- Mn5 Sn2 Ti1 [Amm2], under biaxial strain of +3% in the (100) plane: PBE (remark: doubtful) maximum distance from Ti to its first-shell neighbors 3.132 angstrom, εzz (z normal to the (100) plane) -1.720 %
- chalcopyrite-type NaPN2, under biaxial strain of -1.6% in the (001) plane: PBEsol (remark: without LO-TO splitting) highest optical phonon frequency at Γ 1100 cm^-1